Simulation summary

2H-MoTe2 (P63/mmc) with Ta on 12.5% of the Mo sites (1.6×10²¹ cm⁻³), bulk layered crystal, periodic array of neutral dopants, at the undoped r2SCAN+rVV10 lattice, no spin-orbit coupling; TASK on r2SCAN+rVV10 geometries (remark: the same calculation in HSE06 missed its lab check); Burstein–Moss shift of the undoped host at the same hole concentration in the rigid-band approximation 0.194 eV; optical hole mass with E$_{F}$ shifted rigidly in the undoped host bands to give the same hole count 1.26 m₀; unscreened ħω_p (undoped host, rigid bands, same hole concentration) 1.33 eV
the gas-phase dissociative ionization e⁻ + CBrI3 → CI3 + Br⁺ + 2 e⁻; B2GP-PLYP-D3(BJ)//ωB97X-D3(BJ) (remark: this method's mean absolute error is over its lab check's limit); thermodynamic threshold energy at 0 K 13.87 eV
hydrogenated amorphous silicon-carbon alloy (a-SiC:H) with 42 at.% H (model composition Si$_{40}$C$_{44}$H$_{60}$), reaction Si-C + H2 → Si-H + H-C of one molecule with one Si-C bond, typical-bond average, N = 3; r2SCAN on r2SCAN+rVV10 geometries (remark: barely checked against measurements; the glass is a bond-switching model; probably about 0.2 eV too low, to judge by coupled cluster on molecules); energy of the activated complex relative to the free gas and the bare glass 2.93 eV; activation energy E$_{a}$ from the lowest-energy pre-reaction state at the bond 2.81 eV
W grown pseudomorphically on Au(110); rev-vdW-DF2 (remark: the same calculation in r2SCAN+rVV10 missed its lab check on wetting); per-atom energy of deposited monolayer 1 relative to the unstrained bulk metal (negative if the film wets the substrate) 2.75 eV; ΔE per atom for adding monolayer 2 from unstrained bulk metal 0.03 eV; ΔE per atom for adding monolayer 3 from unstrained bulk metal -0.07 eV; energy per unit area to cover the bare substrate with one monolayer taken from the bulk metal 3.65 J/m2; adsorption energy per atom of the first monolayer, free-atom reference (positive = exothermic) 5.98 eV; ΔE$_{bury}$ per atom (first ML beneath one substrate layer) -1.10 eV
Nb2SnC MAX phase (P63/mmc), r2SCAN structure; PBEsol + Boltzmann transport with a constant relaxation time (remark: the same calculation in r2SCAN missed its lab check on Hall coefficients for a constant mean free path; a component's sign depends on the scattering that is assumed); ordinary low-field Hall coefficient R$_{H}$ for B ∥ a at 295 K (negative for electrons) -3.25 ×10⁻¹⁰ m³/C; initial slope dρ_H/dB of the ordinary Hall resistivity at 295 K for B ∥ c (negative if electron-like) -0.292 ×10⁻¹⁰ m³/C; ordinary ⟨R$_{H}$⟩ (295 K, B → 0, orientation average) -2.27 ×10⁻¹⁰ m³/C
Ga-Sb bond breaking by H$_{3}$PO$_{4}$(aq) in GaSb modeled as a GaCl$_{2}$(H$_{2}$O)-SbH$_{2}$ cluster, 1 M etchant, +3 explicit H2O, direct reaction, no adduct formed; ωB97M-V/C-PCM//B3LYP-D4 (remark: this method missed its lab check; the change with temperature is unreliable; a lower path may exist; the metal has fewer neighbors than in many solids, so may react far more easily than its film; the metal may hold too few waters; ωB97M-V's barriers on metals are below measured ones); log10 of the per-bond transition state theory rate in s⁻¹ at 80 °C in 1 M etchant -6.5; log10 of the per-bond transition state theory rate in s⁻¹ at 160 °C in 1 M etchant -4.0
amorphous TiO2 with 4.1 OH per nm², reaction O-H* + MoO2Cl2 → O-MoO2Cl* + HCl at a full inhibitor layer of butylphosphonic acid (bound by BuPO3H2 + OH* → PC4H10O3* + H2O; 3.4 per nm²), less one molecule per cell,, 1.46 nm² cell; r2SCAN+rVV10 (remark: an unconfirmed saddle; one patch of a glass that a learned potential made; the reference layer relaxed to a lower form); reacting H-Cl distance at the transition state 1.38 angstrom; reacting Mo-O distance at the transition state 1.88 angstrom; reacting O-H distance at the transition state 1.49 angstrom; reacting Mo-Cl distance at the transition state 3.61 angstrom
amorphous oxide with a metal composition of In:Ga:Zn = 1:3:6, Zn atom (bonded to 5 O; 3.91 Å from the defect) at an O vacancy holding one H (charge -1; as H on metal; the missing O was bonded to 2 Ga and 2 Zn; nearest metals Ga at 1.3 Å, Zn at 1.8 Å, Zn at 2.0 Å, Zn at 3.1 Å and Ga at 3.6 Å); r²SCAN (remark: such values missed their lab check; a learned potential made the glass; metals trap two of the electrons, and in HSE06 such forms are almost never as stable as charge +1; includes a lasting rearrangement of the glass); zinc-67 quadrupolar coupling C_Q 17.2 MHz; quadrupolar asymmetry parameter η$_{Q}$ 0.69
vacuum-separated HfO$_{2}$ (110) slab containing 4 cation planes and constructed from the nonpolar orthorhombic structure (space group Pbcn), orientation given for a 4.9 × 5.7 × 5.2 Å bulk cell, each surface carrying 3 adsorbed H$_{2}$O per 39 Å²; one-shot HSE06 on r2SCAN+rVV10 orbitals and geometries (remark: not checked against measurements; some molecules are loosely bound and turn easily; sensitive to the arrangement of H; the k-mesh can miss a band edge); χ (bulk CBM, two-surface average) 1.60 eV
the reaction SiCl* → Cl* + Si* on Si-terminated C49-TiSi2(021) (axes a < c < b); rev-vdW-DF2; Si-Cl bond length in the transition state (breaking bond) 2.57 angstrom; transition-state imaginary-mode wavenumber with immobile slab atoms, sign dropped 99 cm⁻¹; net QTAIM charge on the adsorbate in the transition state -0.65 e; E$_{ZPE}$(TS) − E$_{ZPE}$(IS) -0.02 eV
inward diffusion of C at the Co/Si-terminated CoSi2(110) surface, 1.2 C atoms/nm², from its most stable site on the surface to that up to 2.15 Å deep; BEEF-vdW on rescaled rev-vdW-DF2 geometries (remark: not checked against measurements; a lower route may have been missed); E$_{a}$ (overall, without ZPE) 0.77 eV
amorphous In-Ga-Zn oxide (In:Ga:Zn = 10:1:1), In atom (neighbours O at 2.07, 2.22, 2.26, 2.29 and 2.30 Å; H at 1.81 Å; nearest metal In at 3.14 Å; 1.81 Å from the defect) at an O vacancy holding two H (charge 0; as two H on metals; the missing O was bonded to 4 In; nearest metals In at 2.1 Å, In at 2.2 Å, In at 2.3 Å, In at 2.3 Å and In at 3.4 Å); r2SCAN ΔSCF (remark: not checked against measurements; a learned potential made the glass); In 3d core-level binding energy shift relative to the In average in the defect-free film 0.15 eV
atomic silicon adsorbed as a layer on W(110), lateral cell area: 1.14 nm²; rev-vdW-DF2; eΦ at an adsorbate coverage of 0.9 per nm² 5.03 eV; average net Bader charge on each adsorbate at 0.9 nm^-2 -0.27 e; eΦ at an adsorbate coverage of 2.6 per nm² 5.06 eV; average net Bader charge on each adsorbate at 2.6 nm^-2 -0.27 e; eΦ at an adsorbate coverage of 5.3 per nm² 5.11 eV; average net Bader charge on each adsorbate at 5.3 nm^-2 -0.22 e
zinc-blende GaAs (F-43m), vacancy of As, charge +2, spin 1/2, about C3v symmetry, nucleus: Ga with 4 As at 2.45 to 2.49 Å, 3.84 Å from the atom with the most spin, mean of 6 alike; PBEsol on HSE06 geometries (remark: this charge is never the stable one); spin density integrated over the atom's Voronoi cell 0.007 electrons
COH bound to the silicon-terminated (10$\bar{1}$1) face of hexagonal-phase MoSi$_{2}$; optB88-vdW//rev-vdW-DF2 (remark: the same calculation in rev-vdW-DF2 missed its lab check); energy of formation from CH$_{4}$(g), H$_{2}$O(g) and H$_{2}$(g) 1.85 eV
Ta(NH)I$_{2}$(ads) → TaNI$_{2}$(ads) + H(ads) on ε-TaN(10$\bar{1}$1) (N termination); RPBE//rev-vdW-DF2; energy barrier for the surface reaction from the adsorbed initial state 1.05 eV
θ-Al2O3 (C2/m), vacancy of Al next to a vacancy of O, charge +1, spin 1, on the Al site with 4 O at a mean 1.77 Å and the O site with 3 Al at a mean 1.83 Å, about C1 symmetry, nucleus: O with 3 Al at 1.79 to 1.93 Å, 3.07 Å from the atom with the most spin; r2SCAN on HSE06 geometries (remark: in a test radical the isotropic part was over 25% off the all-electron value); ¹⁷O isotropic hyperfine coupling constant -35.9 MHz; electron–nuclear dipolar coupling constant T for ¹⁷O (A∥ = A$_{iso}$ + 2T) -38.4 MHz
perovskite BaTiO3, (110) film clamped to the lattice of SrRuO3, space group Amm2, pseudocubic axes a ≤ b, single domain at 0 K and fixed strain; GGA-PBEsol (remark: the same calculation in r2SCAN+rVV10 missed its lab check; the cell is polar, so this may be a frozen ferroelectric's response; r2SCAN+rVV10 missed a lab check of how strain shifts anatase's soft mode); out-of-plane polarization change ΔP$_{⊥}$ under a field of 1 MV/cm applied in the softer sense 3.93 μC cm⁻²; ESD (1 MV/cm, field normal to film, softer sense) 2.03 J/cm³
single Mn atom adsorbed on clean TiN(100); r2SCAN+rVV10; closest N separation at the diffusion saddle point (lowest-barrier hop) 2.46 angstrom; h$_{TS}$ of the easiest hop (zero at the clean surface's outermost atom) 1.98 angstrom; Bader charge at the saddle point for the most favorable hop 0.12 e; unsigned Hirshfeld spin moment of the adatom in the transition state for the easiest hop 4.68 μ_B
gas-phase dissociation HfF(NMe2)3 → HfF(NMe2)2 + NMe2; r2SCAN-D4//ωB97X-D3(BJ) (remark: not checked against measurements); bond dissociation energy (BDE) at 0 K 3.83 eV
V2GaC (P63/mmc), r2SCAN structure; LAK; ballistic conductance per unit area across the (0001) plane 0.419 ×10¹⁵ S/m²; ballistic conductance per unit area across the (10$\bar{1}$0) plane 0.708 ×10¹⁵ S/m²; ballistic conductance per unit area across the (11$\bar{2}$0) plane 0.701 ×10¹⁵ S/m²; ballistic conductance per unit area across the (10$\bar{1}$1) plane 0.703 ×10¹⁵ S/m²
H/Si(001)-(2×1) (fully covered apart from the reacting sites), band of the Ge-Cl stretch of Cl bonded to Ge (one mode per cell) at the reacting site after the step SiH3Cl(g) → SiH3* + Cl* (at neighbouring atoms of two dimers in one row (bare Ge and bare Ge)), A$_{cell}$ = 2.4 nm²; GGA-PBEsol (remark: the product may have lower forms); average length of the bonds undergoing the stretching vibration 2.200 angstrom
clean RuAl(110) slab, Cl atom (in Cl3W; bonded to W, and to Ru of the surface) of reacted WCl5 (split into Cl3W (on Al and Ru) and 2 × Cl (on Al and Ru)), adsorbed at a surface density of 1.00 × 10¹⁴ per cm²; PBEsol ΔSCF on r2SCAN+rVV10 geometries (remark: its lab check passed, but had no case like this; other products may be lower); Cl 2p3/2 core-electron binding energy (CEBE) from E$_{F}$ on a scale anchored to one measured line 198.77 eV
CH$_{3}$NC(CH$_{3}$)NC* dissociation to CH$_{2}$NC(CH$_{3}$)NC* + H* at the (111) surface of iridium; harmonic transition-state theory on RPBE//rev-vdW-DF2; lg(k$_{fwd}$/s⁻¹) at 200 °C 6.9; lg(k$_{fwd}$/s⁻¹) at 300 °C 7.9; lg(k$_{fwd}$/s⁻¹) at 400 °C 8.7; base-10 logarithm of the per-site reverse rate constant in s⁻¹ at 300 °C and unit coverages 5.2